Calculated properties

monoclinic ZrO<sub>2</sub> (P2<sub>1</sub>/c), Hf<sub>i</sub> migration, path: the lowest for long-range travel along one line, charge +4; HSE06 hybrid DFT (remark: a rival form or path lies close; not checked against measurements); lowest eigenvalue of the saddle-point elastic dipole tensor relative to the orientation-averaged ground state (positive for lattice expansion) -6.5 eV; intermediate principal value of the saddle-point elastic dipole tensor relative to the orientation-averaged ground state (positive = expansive) 6.3 eV; highest principal value of the activation elastic dipole tensor (saddle point minus orientation-averaged ground state, positive for expansion) 14.4 eV
hexagonal La<sub>2</sub>O<sub>3</sub>, Ag<sub>i</sub> migration, path: the lowest for long-range travel within one plane, charge +1; r2SCAN meta-GGA (remark: not checked against measurements); lowest eigenvalue of the saddle-point elastic dipole tensor relative to the orientation-averaged ground state (positive for lattice expansion) 4.1 eV; intermediate principal value of the saddle-point elastic dipole tensor relative to the orientation-averaged ground state (positive = expansive) 4.2 eV; highest principal value of the activation elastic dipole tensor (saddle point minus orientation-averaged ground state, positive for expansion) 18.9 eV
cubic BAs (F-43m), F<sub>i</sub> migration, path: the lowest for long-range travel, charge -1; DFT (PBEsol) (remark: a rival form or path lies close; not checked against measurements); lowest eigenvalue of the saddle-point elastic dipole tensor relative to the orientation-averaged ground state (positive for lattice expansion) -10.6 eV; intermediate principal value of the saddle-point elastic dipole tensor relative to the orientation-averaged ground state (positive = expansive) -0.3 eV; highest principal value of the activation elastic dipole tensor (saddle point minus orientation-averaged ground state, positive for expansion) 18.0 eV
θ-Al<sub>2</sub>O<sub>3</sub> (C2/m), aluminum-vacancy-assisted migration of aluminum-site germanium, path: the lowest for long-range travel along one line, charge -2; DFT (PBEsol) (remark: not checked against measurements); lowest eigenvalue of the saddle-point elastic dipole tensor relative to the orientation-averaged ground state (positive for lattice expansion) -9.2 eV; intermediate principal value of the saddle-point elastic dipole tensor relative to the orientation-averaged ground state (positive = expansive) -4.1 eV; highest principal value of the activation elastic dipole tensor (saddle point minus orientation-averaged ground state, positive for expansion) 5.8 eV
tetragonal GeO<sub>2</sub>, H<sub>i</sub> migration, path: the lowest for long-range travel along one line, charge +1; DFT (PBEsol) (remark: not checked against measurements); lowest eigenvalue of the saddle-point elastic dipole tensor relative to the orientation-averaged ground state (positive for lattice expansion) -3.3 eV; intermediate principal value of the saddle-point elastic dipole tensor relative to the orientation-averaged ground state (positive = expansive) -0.5 eV; highest principal value of the activation elastic dipole tensor (saddle point minus orientation-averaged ground state, positive for expansion) 2.7 eV
fcc Ir (Fm-3m), iridium-vacancy-assisted migration of iridium-site zinc, path: the lowest for long-range travel; DFT (PBEsol) (remark: this method missed its lab check); lowest eigenvalue of the saddle-point elastic dipole tensor relative to the orientation-averaged ground state (positive for lattice expansion) -2.9 eV; intermediate principal value of the saddle-point elastic dipole tensor relative to the orientation-averaged ground state (positive = expansive) 2.6 eV; highest principal value of the activation elastic dipole tensor (saddle point minus orientation-averaged ground state, positive for expansion) 15.2 eV
fcc Cu, C<sub>i</sub> migration, path: the lowest for long-range travel; r2SCAN meta-GGA (remark: the same calculation in PBEsol missed its lab check); lowest eigenvalue of the saddle-point elastic dipole tensor relative to the orientation-averaged ground state (positive for lattice expansion) -4.3 eV; intermediate principal value of the saddle-point elastic dipole tensor relative to the orientation-averaged ground state (positive = expansive) -2.7 eV; highest principal value of the activation elastic dipole tensor (saddle point minus orientation-averaged ground state, positive for expansion) 12.3 eV
alpha-Ti (P6<sub>3</sub>/mmc), titanium-vacancy-assisted migration of titanium-site silver, path: the lowest for long-range travel within one plane; RPBE (remark: a rival form or path lies close; the same calculation in PBEsol missed its lab check); lowest eigenvalue of the saddle-point elastic dipole tensor relative to the orientation-averaged ground state (positive for lattice expansion) -3.8 eV; intermediate principal value of the saddle-point elastic dipole tensor relative to the orientation-averaged ground state (positive = expansive) -0.3 eV; highest principal value of the activation elastic dipole tensor (saddle point minus orientation-averaged ground state, positive for expansion) 6.8 eV
3C-SiC (F-43m), Au migration by the interstitial mechanism, path: the lowest for long-range travel, charge +1; DFT (PBEsol) (remark: not checked against measurements); lowest eigenvalue of the saddle-point elastic dipole tensor relative to the orientation-averaged ground state (positive for lattice expansion) -9.1 eV; intermediate principal value of the saddle-point elastic dipole tensor relative to the orientation-averaged ground state (positive = expansive) -3.9 eV; highest principal value of the activation elastic dipole tensor (saddle point minus orientation-averaged ground state, positive for expansion) 19.7 eV
Al (Fm-3m), F migration by the interstitial mechanism, path: the lowest for long-range travel; DFT (PBEsol) (remark: this method missed its lab check); lowest eigenvalue of the saddle-point elastic dipole tensor relative to the orientation-averaged ground state (positive for lattice expansion) 0.8 eV; intermediate principal value of the saddle-point elastic dipole tensor relative to the orientation-averaged ground state (positive = expansive) 2.3 eV; highest principal value of the activation elastic dipole tensor (saddle point minus orientation-averaged ground state, positive for expansion) 2.6 eV
HfO<sub>2</sub> (Pca2<sub>1</sub>), Mn<sub>i</sub> migration, path: the lowest for long-range travel along one line, charge +3; r2SCAN meta-GGA (remark: depends on the cell's size; the supercell may bias an open shell's anisotropy; not checked against measurements); lowest eigenvalue of the saddle-point elastic dipole tensor relative to the orientation-averaged ground state (positive for lattice expansion) -9.8 eV; intermediate principal value of the saddle-point elastic dipole tensor relative to the orientation-averaged ground state (positive = expansive) 4.0 eV; highest principal value of the activation elastic dipole tensor (saddle point minus orientation-averaged ground state, positive for expansion) 33.3 eV
bixbyite In2O3 (Ia-3), S migration by the vacancy mechanism, path: the lowest for long-range travel, on O's site, paired with a vacancy of O, charge +2; r2SCAN meta-GGA (remark: a rival form or path lies close; not checked against measurements); lowest eigenvalue of the saddle-point elastic dipole tensor relative to the orientation-averaged ground state (positive for lattice expansion) 2.6 eV; intermediate principal value of the saddle-point elastic dipole tensor relative to the orientation-averaged ground state (positive = expansive) 7.4 eV; highest principal value of the activation elastic dipole tensor (saddle point minus orientation-averaged ground state, positive for expansion) 16.6 eV
rutile SnO<sub>2</sub>, F<sub>i</sub> migration, path: the lowest for long-range travel along one line, charge -1; HSE06 hybrid DFT (remark: not checked against measurements); lowest eigenvalue of the saddle-point elastic dipole tensor relative to the orientation-averaged ground state (positive for lattice expansion) -2.6 eV; intermediate principal value of the saddle-point elastic dipole tensor relative to the orientation-averaged ground state (positive = expansive) 1.1 eV; highest principal value of the activation elastic dipole tensor (saddle point minus orientation-averaged ground state, positive for expansion) 4.0 eV
diamond cubic Si, Ti<sub>i</sub> migration, path: the lowest for long-range travel, charge 0; r2SCAN meta-GGA (remark: an unconfirmed saddle; this method missed its lab check); lowest eigenvalue of the saddle-point elastic dipole tensor relative to the orientation-averaged ground state (positive for lattice expansion) -0.1 eV; intermediate principal value of the saddle-point elastic dipole tensor relative to the orientation-averaged ground state (positive = expansive) 3.4 eV; highest principal value of the activation elastic dipole tensor (saddle point minus orientation-averaged ground state, positive for expansion) 15.2 eV
zinc-blende InP (F-43m), Si migration by the vacancy mechanism, path: the lowest for long-range travel, on In's site, paired with a vacancy of In, charge -2; r2SCAN meta-GGA (remark: this method missed its lab check); lowest eigenvalue of the saddle-point elastic dipole tensor relative to the orientation-averaged ground state (positive for lattice expansion) -4.4 eV; intermediate principal value of the saddle-point elastic dipole tensor relative to the orientation-averaged ground state (positive = expansive) -3.8 eV; highest principal value of the activation elastic dipole tensor (saddle point minus orientation-averaged ground state, positive for expansion) 4.7 eV
rock-salt TaC, B<sub>i</sub> migration, path: the lowest for long-range travel; DFT (PBEsol) (remark: a rival form or path lies close; not checked against measurements); lowest eigenvalue of the saddle-point elastic dipole tensor relative to the orientation-averaged ground state (positive for lattice expansion) -5.3 eV; intermediate principal value of the saddle-point elastic dipole tensor relative to the orientation-averaged ground state (positive = expansive) -1.1 eV; highest principal value of the activation elastic dipole tensor (saddle point minus orientation-averaged ground state, positive for expansion) 23.5 eV